Calculated properties

Q: What does r2SCAN shifted to the HSE06 gap give for La3FeAlS7 (space group P6_3, #173)?
A: The lowest photon energy with direct absorption coefficient α_dir ≥ 1 μm⁻¹ is 3.57 eV, the calculated excess of the optical onset over the energy gap is 0.93 eV, the lowest photon energy with direct absorption coefficient α_dir ≥ 10 μm⁻¹ is 3.77 eV, the direct optical absorption coefficient α at λ = 589 nm is 0.00 per μm and the ideal solar cell efficiency for a 0.5 μm thick absorber with direct absorption only is 1.7 %.

Task: estimate the r2SCAN shifted to the HSE06 gap result for CsBaCrH6 (space group P3m1, #156).
Answer: lowest photon energy with direct absorption coefficient α_dir ≥ 1 μm⁻¹ 4.36 eV, calculated excess of the optical onset over the energy gap 0.15 eV, lowest photon energy with direct absorption coefficient α_dir ≥ 10 μm⁻¹ 4.98 eV, direct optical absorption coefficient α at λ = 589 nm 0.00 per μm and ideal solar cell efficiency for a 0.5 μm thick absorber with direct absorption only 0.0 %

Q: What does r2SCAN+rVV10 shifted to the HSE06 gap give for C10H7Br2NO3S (space group P-1)?
A: The lowest photon energy with direct absorption coefficient α_dir ≥ 1 μm⁻¹ is 3.68 eV, the calculated excess of the optical onset over the energy gap is 0.12 eV, the lowest photon energy with direct absorption coefficient α_dir ≥ 10 μm⁻¹ is 3.70 eV, the direct optical absorption coefficient α at λ = 589 nm is 0.00 per μm and the ideal solar cell efficiency for a 0.5 μm thick absorber with direct absorption only is 0.6 %.

Task: estimate the r2SCAN shifted to the HSE06 gap result for Ag2TaNbO6 (space group P2_12_12, #18).
Answer: lowest photon energy with direct absorption coefficient α_dir ≥ 1 μm⁻¹ 3.27 eV, calculated excess of the optical onset over the energy gap 0.08 eV, lowest photon energy with direct absorption coefficient α_dir ≥ 10 μm⁻¹ 3.77 eV, direct optical absorption coefficient α at λ = 589 nm 0.00 per μm and ideal solar cell efficiency for a 0.5 μm thick absorber with direct absorption only 2.3 %

Task: estimate the r2SCAN shifted to the HSE06 gap + spin-orbit coupling result for BaPtH4 (space group Immm, #71).
Answer: lowest photon energy with direct absorption coefficient α_dir ≥ 1 μm⁻¹ 2.93 eV, calculated excess of the optical onset over the energy gap 0.20 eV, lowest photon energy with direct absorption coefficient α_dir ≥ 10 μm⁻¹ 3.29 eV, direct optical absorption coefficient α at λ = 589 nm 0.00 per μm and ideal solar cell efficiency for a 0.5 μm thick absorber with direct absorption only 4.8 %

Task: estimate the r2SCAN shifted to the HSE06 gap result for Na3Al(SO4)3 (space group R-3).
Answer: lowest photon energy with direct absorption coefficient α_dir ≥ 1 μm⁻¹ 8.88 eV, calculated excess of the optical onset over the energy gap 1.18 eV, lowest photon energy with direct absorption coefficient α_dir ≥ 10 μm⁻¹ 9.75 eV, direct optical absorption coefficient α at λ = 589 nm 0.00 per μm and ideal solar cell efficiency for a 0.5 μm thick absorber with direct absorption only 0.0 %

Task: estimate the r2SCAN shifted to the HSE06 gap result for ZnBeF4 (space group I-4, #82).
Answer: lowest photon energy with direct absorption coefficient α_dir ≥ 1 μm⁻¹ 8.26 eV, calculated excess of the optical onset over the energy gap 0.16 eV, lowest photon energy with direct absorption coefficient α_dir ≥ 10 μm⁻¹ 9.05 eV, direct optical absorption coefficient α at λ = 589 nm 0.00 per μm and ideal solar cell efficiency for a 0.5 μm thick absorber with direct absorption only 0.0 %

Q: What does r2SCAN shifted to the HSE06 gap + spin-orbit coupling give for 6H-CdI2 (space group P-3m1, #164)?
A: The lowest photon energy with direct absorption coefficient α_dir ≥ 1 μm⁻¹ is 3.36 eV, the calculated excess of the optical onset over the energy gap is 0.52 eV, the lowest photon energy with direct absorption coefficient α_dir ≥ 10 μm⁻¹ is 3.92 eV, the direct optical absorption coefficient α at λ = 589 nm is 0.00 per μm and the ideal solar cell efficiency for a 0.5 μm thick absorber with direct absorption only is 2.0 %.

Q: What does r2SCAN+U shifted to the HSE06 gap give for Li3BiMnO6 (space group C2, #5)?
A: The lowest photon energy with direct absorption coefficient α_dir ≥ 1 μm⁻¹ is 3.73 eV, the calculated excess of the optical onset over the energy gap is 0.13 eV, the lowest photon energy with direct absorption coefficient α_dir ≥ 10 μm⁻¹ is 4.00 eV, the direct optical absorption coefficient α at λ = 589 nm is 0.00 per μm and the ideal solar cell efficiency for a 0.5 μm thick absorber with direct absorption only is 0.5 %.

Q: What does r2SCAN shifted to the HSE06 gap give for Na2AgMgF6 (space group P2_1/c, #14)?
A: The lowest photon energy with direct absorption coefficient α_dir ≥ 1 μm⁻¹ is 3.16 eV, the calculated excess of the optical onset over the energy gap is 0.01 eV, the lowest photon energy with direct absorption coefficient α_dir ≥ 10 μm⁻¹ is 4.47 eV, the direct optical absorption coefficient α at λ = 589 nm is 0.00 per μm and the ideal solar cell efficiency for a 0.5 μm thick absorber with direct absorption only is 1.2 %.

Q: What does r2SCAN shifted to the HSE06 gap give for NaGaOSe (space group Pmc2_1, #26)?
A: The lowest photon energy with direct absorption coefficient α_dir ≥ 1 μm⁻¹ is 3.47 eV, the calculated excess of the optical onset over the energy gap is 0.15 eV, the lowest photon energy with direct absorption coefficient α_dir ≥ 10 μm⁻¹ is 4.20 eV, the direct optical absorption coefficient α at λ = 589 nm is 0.00 per μm and the ideal solar cell efficiency for a 0.5 μm thick absorber with direct absorption only is 1.3 %.

Task: estimate the r2SCAN+U+rVV10 shifted to the HSE06 gap result for C6H24Ba2N2NiO24 (space group P-1, #2).
Answer: lowest photon energy with direct absorption coefficient α_dir ≥ 1 μm⁻¹ 5.57 eV, calculated excess of the optical onset over the energy gap 0.66 eV, lowest photon energy with direct absorption coefficient α_dir ≥ 10 μm⁻¹ 6.62 eV, direct optical absorption coefficient α at λ = 589 nm 0.00 per μm and ideal solar cell efficiency for a 0.5 μm thick absorber with direct absorption only 0.0 %

Q: What does r2SCAN shifted to the HSE06 gap give for Gd2GeWO8 (space group I-4, #82)?
A: The lowest photon energy with direct absorption coefficient α_dir ≥ 1 μm⁻¹ is 4.82 eV, the calculated excess of the optical onset over the energy gap is 0.23 eV, the lowest photon energy with direct absorption coefficient α_dir ≥ 10 μm⁻¹ is 4.89 eV, the direct optical absorption coefficient α at λ = 589 nm is 0.00 per μm and the ideal solar cell efficiency for a 0.5 μm thick absorber with direct absorption only is 0.0 %.

Q: What does r2SCAN shifted to the HSE06 gap give for Rb2CaThO4 (space group P2/m, #10)?
A: The lowest photon energy with direct absorption coefficient α_dir ≥ 1 μm⁻¹ is 5.06 eV, the calculated excess of the optical onset over the energy gap is 0.48 eV, the lowest photon energy with direct absorption coefficient α_dir ≥ 10 μm⁻¹ is 5.96 eV, the direct optical absorption coefficient α at λ = 589 nm is 0.00 per μm and the ideal solar cell efficiency for a 0.5 μm thick absorber with direct absorption only is 0.0 %.

Q: What does r2SCAN+rVV10 shifted to the HSE06 gap give for C14H12N2O3S (space group P-1, #2)?
A: The lowest photon energy with direct absorption coefficient α_dir ≥ 1 μm⁻¹ is 3.36 eV, the calculated excess of the optical onset over the energy gap is 0.08 eV, the lowest photon energy with direct absorption coefficient α_dir ≥ 10 μm⁻¹ is 4.36 eV, the direct optical absorption coefficient α at λ = 589 nm is 0.00 per μm and the ideal solar cell efficiency for a 0.5 μm thick absorber with direct absorption only is 1.8 %.

Q: What does r2SCAN+rVV10 shifted to the HSE06 gap give for C11H15NO3 (space group P-1)?
A: The lowest photon energy with direct absorption coefficient α_dir ≥ 1 μm⁻¹ is 4.35 eV, the calculated excess of the optical onset over the energy gap is 0.06 eV, the lowest photon energy with direct absorption coefficient α_dir ≥ 10 μm⁻¹ is 4.37 eV, the direct optical absorption coefficient α at λ = 589 nm is 0.00 per μm and the ideal solar cell efficiency for a 0.5 μm thick absorber with direct absorption only is 0.0 %.